DFT results

formula, space group, system, theory, remark, average electron effective mass [m_0]
C8H18N2Te4, C2/m, at 0.5 GPa, HSE06+D3(BJ), -, 1.21
CsHPb, "P2_1/m, monoclinic", -, LMBJ, -, 0.17
I6MgSn2, "C2/m, monoclinic", -, HSE06, -, 0.42
C6H3Cl2NO2, "P2_1/m, monoclinic", under an applied pressure of 4 GPa, r2SCAN+D4, -, 1.88
H8Si, "I-4m2, tetragonal", under an applied pressure of 1 GPa, HSE06+D3, doubtful, 0.73
NaHS, Cmme, -, LDA, -, 0.38
C6H5IN2, "P-1, triclinic", under an applied pressure of 4 GPa, rVV10, -, 1.19
In6AlAs7, R3m, -, r²SCAN, -, 0.02
RbS2Yb, "P6_3/mmc, hexagonal", -, SCAN+rVV10, -, 0.51
C5H3At2N, "Fmm2, orthorhombic", -, optB88-vdW, -, 0.86
C4H6N4O3S2, "P-1, triclinic", under an applied pressure of 2 GPa, HSE06+D3(BJ), doubtful: the cell isn't fully relaxed, 2.30
AlGaWO6, P-31c, -, HSE06, doubtful, 1.77